Computed values

rhombohedral Ba2BN2I [R-3m] by PBEsol (remark: doubtful) => direction-averaged hole mass m_h (harmonic mean) 1.877 m_0